DFT results

hcp Ir (P63/mmc), +1% biaxial strain in the (0001) plane | MEAM (force field) | energy relative to the unstrained structure: 7.156 meV/atom | average in-plane stress (tensile positive): 7.867 GPa
ScAlO$_3$ (Cm), under biaxial strain of +1% in the (100) plane | rigid-ion Morse (force field) | energy relative to the unstrained structure: 1.202 meV/atom | average in-plane stress (tensile positive): 1.691 GPa
MnCoSb4 (P2/m), -1% uniaxial strain along [100] | MACE-MPA-0 (machine-learned potential) | energy relative to the unstrained structure: 0.427 meV/atom | uniaxial stress σ (positive in tension): -0.625 GPa
AgNi (P4/mmm), [001] axis strained uniaxially by -1.2% | CHGNet 0.3.0 (machine-learned potential) | energy relative to the unstrained structure: 0.518 meV/atom | uniaxial stress σ (positive in tension): -0.962 GPa